{"compound": "Ta3CB2", "space_group": "No. 38", "method": "r²SCAN+rVV10", "remark": "doubtful: it includes the strain energy of another functional's geometry", "enthalpy of formation [eV per atom]": -0.41}
{"compound": "SnCdGe2N4", "space_group": "No. 8", "method": "DFT-PBEsol", "enthalpy of formation [eV per atom]": 0.08}
{"compound": "AgFeAlF6", "space_group": "P42nm", "method": "PBE+U", "enthalpy of formation [eV per atom]": -2.81}
{"compound": "NbZrCN", "space_group": "No. 160", "method": "TPSS", "remark": "doubtful: it includes the strain energy of another functional's geometry", "enthalpy of formation [eV per atom]": -1.21}
{"compound": "Li2In2SeS3", "space_group": "No. 5", "method": "DFT-PBEsol", "enthalpy of formation [eV per atom]": -0.93}
{"compound": "InFeO3", "space_group": "No. 167", "method": "RPBE", "remark": "doubtful: it includes the strain energy of another functional's geometry", "enthalpy of formation [eV per atom]": -1.06}
{"compound": "cubic perovskite potassium manganese fluoride", "method": "DFT-PBEsol", "remark": "not the ground state", "enthalpy of formation [eV per atom]": -2.46}
{"compound": "cobalt triantimonide", "space_group": "No. 204", "measured": "formation enthalpy = -67 kJ/mol (skutterudite)", "method": "WC", "remark": "doubtful: it includes the strain energy of another functional's geometry", "enthalpy of formation [eV per atom]": -0.22}
{"compound": "Ho4GdGa9Al6", "space_group": "No. 166", "method": "PBE+U", "enthalpy of formation [eV per atom]": -0.48}
{"compound": "AlNiCu", "space_group": "No. 156", "method": "DFT-r2SCAN", "remark": "doubtful: it includes the strain energy of another functional's geometry", "enthalpy of formation [eV per atom]": -0.14}
{"compound": "In2GaAlO6", "space_group": "No. 8", "method": "SevenNet-0 (machine-learned potential)", "enthalpy of formation [eV per atom]": -1.91}
{"compound": "Mg2TlIn", "space_group": "No. 216", "method": "PET-OMat-S (machine-learned potential)", "enthalpy of formation [eV per atom]": 0.03}
{"compound": "yttrium scandate", "space_group": "No. 155", "method": "SevenNet-0 (machine-learned potential)", "enthalpy of formation [eV per atom]": -3.54}
{"compound": "ErTbTi2Fe22", "space_group": "Cm", "method": "DFT-PBE", "enthalpy of formation [eV per atom]": -0.08}
{"compound": "rutile WO2", "space_group": "P42/mnm", "measured": "WO2 (P21/c): formation enthalpy = -570 kJ/mol (298 K)", "method": "SCAN", "remark": "doubtful: it includes the strain energy of another functional's geometry", "enthalpy of formation [eV per atom]": -1.97}
{"compound": "PdPtCo2O4", "space_group": "P2/m", "method": "DFT-PBE", "enthalpy of formation [eV per atom]": -0.86}
{"compound": "Mg6O5S", "space_group": "No. 10", "method": "DFT-r2SCAN", "remark": "doubtful: it includes the strain energy of another functional's geometry", "enthalpy of formation [eV per atom]": -2.63}
{"compound": "FeCo3", "space_group": "P4/mmm", "method": "SCAN", "enthalpy of formation [eV per atom]": -0.05}
{"compound": "Sc3GaN4", "space_group": "No. 47", "method": "DFT-PBEsol", "enthalpy of formation [eV per atom]": -1.55}
{"compound": "silver thiogallate", "space_group": "No. 38", "measured": "AgGaS2 (I-42d): formation enthalpy = -302.8 kJ/mol, or -0.7846 eV/atom (298 K, EMF)", "method": "DFT-PBEsol", "enthalpy of formation [eV per atom]": -0.27}
{"compound": "Ga3Al5N8", "space_group": "No. 156", "system": "12% unlike-species pairs, P3m1 ordering", "method": "DFT-r2SCAN", "remark": "doubtful: it includes the strain energy of another functional's geometry", "enthalpy of formation [eV per atom]": -1.30}
{"compound": "Fe2PtNi", "space_group": "No. 12", "method": "DFT-r2SCAN", "remark": "doubtful: it includes the strain energy of another functional's geometry", "enthalpy of formation [eV per atom]": -0.12}
{"compound": "TiTa2Nb3N6", "space_group": "No. 156", "method": "DFT-PBEsol", "enthalpy of formation [eV per atom]": -1.42}
{"compound": "BaSrTi2O6", "space_group": "Amm2", "method": "DFT-PBE", "enthalpy of formation [eV per atom]": -3.15}